Calculated properties

Crystal	Symmetry	Method	Cell volume per atom [Å³/atom]
monoclinic K2Ni3F8	C2/m, No. 12	r2SCAN+U	14.8